{"formula": "Ga3ZnZr3", "sg": "C2/m", "xc": "r2SCAN meta-GGA", "cell volume per atom [Å3/atom]": 18.3}
{"formula": "La6As2PTe3", "sg": "C2/m", "xc": "r2SCAN+rVV10", "cell volume per atom [Å3/atom]": 31.2}